DFT results

Within DFT-PBE, the (110) Pt2Nb surface (Immm) (d_slab = 9.1 Å) is found to have a specific surface energy of 1.91 J/m².

the (010) PtCoGeSi surface (Pmc2_1) (d_slab = 12.1 Å) was studied in r²SCAN+rVV10 (remark: doubtful: it includes the strain energy of another functional's geometry), where its specific surface energy equals 2.18 J/m².

Within DFT-PBE, the (11-20) In3PSb2 surface (P3m1) (d_slab = 8.9 Å) (remark: doubtful: it includes the strain energy of another functional's geometry) is found to have a specific surface energy of 0.36 J/m².

Within DFT-PBEsol, the (10-10) η-Zn2Mg surface (d_slab = 4.5 Å) is found to have a specific surface energy of 0.97 J/m².

Within PET-OMAD-S (machine-learned potential), the (100) Al3Hf2 surface (Fdd2) (d_slab = 4.7 Å) is found to have a specific surface energy of 1.87 J/m².

Within optB88-vdW, the (11-20) surface of HfZrN2 (P-6m2) (6.3 Å film) (remark: doubtful: it includes the strain energy of another functional's geometry) is found to have a specific surface energy of 2.73 J/m².

Within PW91, the (100) HfCo2Si2 surface (I4/mmm) (d_slab = 5.5 Å) (remark: doubtful: it includes the strain energy of another functional's geometry) is found to have a specific surface energy of 2.64 J/m².

The (010) surface of GeSiAs2O (Cc) (9.5 Å film) was studied in DFT-PBEsol, where its specific surface energy equals 0.57 J/m².

the (110) ordered Hf0.5Ti0.5Si surface (P2_1/m) (d_slab = 15.1 Å) was studied in PET-MAD-S 1.6 (machine-learned potential), where its specific surface energy equals 2.27 J/m².

the (111) Ir surface (d_slab = 4.5 Å) was studied in DFT (LDA) (remark: doubtful: it includes the strain energy of another functional's geometry), where its specific surface energy equals 2.91 J/m².

the (001) Cu2Co surface (I4/mmm) (d_slab = 16.5 Å) was studied in DFT-PBE (remark: doubtful: it includes the strain energy of another functional's geometry), where its specific surface energy equals 1.51 J/m².

the (010) ordered In0.75Ga0.25Sb surface (Cm) (d_slab = 4.6 Å) was studied in vdW-DF-cx (remark: doubtful: it includes the strain energy of another functional's geometry), where its specific surface energy equals 0.45 J/m².

the (010) SnHfO4 surface (Cmmm) (d_slab = 3.5 Å) was studied in r²SCAN+rVV10, where its specific surface energy equals 2.41 J/m².

Within DFT-PBE, the (110) PdCoGeSi surface (P4mm) (d_slab = 7.0 Å) is found to have a specific surface energy of 0.83 J/m².

Experimentally, the (111) surface of SrF2 (Fm-3m) has a surface energy of 0.356 J/m² (single crystal, (111) face, cleavage). The (111) surface of cubic SrF2 (Fm-3m) (10.1 Å film) was studied in DFT-PBE, where its specific surface energy equals 0.34 J/m².

Measurements on ZrO2 (monoclinic, P21/c) find a mean surface energy of 3.4 J/m² (surface enthalpy, anhydrous surface, averaged over facets, calorimetry on nanoparticles). the (010) monoclinic ZrO2 surface (P2_1/c) (d_slab = 5.2 Å) was studied in PET-OMat-S (machine-learned potential), where its specific surface energy equals 2.15 J/m².

Within DFT-r2SCAN, the (100) ordered Cd0.5Hg0.5S surface (Pmn2_1) (d_slab = 12.7 Å) is found to have a specific surface energy of 0.30 J/m².

the (100) Ga2AlP3 surface (Cmc2_1) (d_slab = 5.8 Å) was studied in rSCAN (remark: doubtful: it includes the strain energy of another functional's geometry), where its specific surface energy equals 0.85 J/m².

the (11-20) Al4AuPd surface (R-3m) (d_slab = 4.2 Å) was studied in PET-OMAD-S (machine-learned potential), where its specific surface energy equals 1.32 J/m².

Within DFT-r2SCAN, the (100) ZrCo2Si2 surface (I4/mmm) (d_slab = 5.6 Å) (remark: doubtful: it includes the strain energy of another functional's geometry) is found to have a specific surface energy of 2.80 J/m².

the (11-20) ordered In0.6Ga0.4As0.6Sb0.4 surface (R3m) (d_slab = 4.4 Å) was studied in SCAN (remark: doubtful: it includes the strain energy of another functional's geometry), where its specific surface energy equals 0.41 J/m².

The (110) surface of B2 TiCo (Pm-3m) (10.5 Å film) was studied in DFT-PBEsol (remark: doubtful: it includes the strain energy of another functional's geometry), where its specific surface energy equals 1.98 J/m².

the (110) Hf2CN surface (P4/mmm) (d_slab = 6.8 Å) was studied in MACE-MPA-0 (machine-learned potential), where its specific surface energy equals 1.77 J/m².

the (001) AlScO3 surface (C2/m) (d_slab = 12.8 Å) was studied in MACE-MPA-0+D3(BJ) (machine-learned potential), where its specific surface energy equals 1.34 J/m².

The (110) surface of zinc-blende InSb (F-43m) (4.6 Å film) was studied in DFT-PBE (remark: doubtful: it includes the strain energy of another functional's geometry), where its specific surface energy equals 0.28 J/m².

the (010) NiPdGe2 surface (P2_1/m) (d_slab = 3.5 Å) was studied in PET-OMat-S (machine-learned potential), where its specific surface energy equals 0.91 J/m².

Within DFT-PBEsol, the (100) surface of MnP-type PdSi (Pnma) (11.1 Å film) is found to have a specific surface energy of 1.81 J/m².

the (11-20) Hg surface (P6/mmm) (d_slab = 8.4 Å) was studied in DFT-PBE, where its specific surface energy equals 0.09 J/m².

Within PET-OMAD-S (machine-learned potential), the (001) TlCl surface (Fm-3m) (d_slab = 16.3 Å) is found to have a specific surface energy of 0.09 J/m².

In the lab, TiO2 (rutile, P42/mnm) shows a mean surface energy of 2.2 J/m² (surface enthalpy). the (110) rutile TiO2 surface (d_slab = 6.4 Å) was studied in PW91 (remark: doubtful: it includes the strain energy of another functional's geometry), where its specific surface energy equals 0.34 J/m².

Within PET-MAD-S 1.6 (machine-learned potential), the (100) PdSeS surface (Pca2_1) (d_slab = 5.7 Å) is found to have a specific surface energy of 0.79 J/m².

The (001) surface of cubic CsO4Cl (F-43m) (8.1 Å film) was studied in DFT-r2SCAN, where its specific surface energy equals 0.07 J/m².